First-principles data

With TM, we obtain for tetragonal Fe9CoPt2 [No. 123] a density of electronic states g(E) within roughly 0.4 eV on either side of the Fermi level of 0.680 states/eV per atom, a spin polarisation of the electronic states near the Fermi level of -44.27 % and a largest single-site spin moment (m_max) of 2.820 μ_B.